Compound & Space group & Theory & Density of states within about 0.4 eV of the Fermi level [states/eV per atom] \\
\hline
LaCuAuGe$_{2}$ & I$\bar{4}$m2, tetragonal & HSE06 & 0.212 \\
MoRh$_{2}$Ga & I4/mmm, tetragonal & mBEEF & 0.713 \\